Simulation summary

Formula	Symmetry	Case	Method	Ionization energy [eV]	measured
SrAgBiSe3	P21/m	(010) surface, 8.4 Å film	hybrid DFT (HSE06)	5.65	-
corundum-type In2O3	R-3c	(0001) surface, 7.3 Å film	LAK	6.62	In2O3 (Ia-3): ionisation energy 8.15 eV
SrAuBi	F-43m	(110) surface, 12.5 Å film	hybrid DFT (HSE06)	3.74	-
Cl3 Co1	#162	2D form, number of layers: 4	r2SCAN+rVV10	7.10	-